First-principles data

Q: What does RPBE give for the N-decorated C54 TiSi₂(001)/C54 TiSi₂(001) interface (3.4 N atoms nm⁻²) (bottom first and top last, parallel alignment of close-packed rows, a-axis shortest, c-axis longest) (remark: the same calculation in r2SCAN missed its lab check; an idealized interface)?
A: The work of separation (at the weakest cut) is 2.38 J/m².

Task: estimate the r2SCAN+rVV10 result for the removal of one surface atom as MoBr4(g) on Br adsorbed on clean Mo(110), coverage 4.8 nm⁻² (surface area of 0.84 nm² per cell) (remark: not checked against measurements; an upper bound).
Answer: removal energy (at the easiest site found, with any ligands taken from the surface) 10.61 eV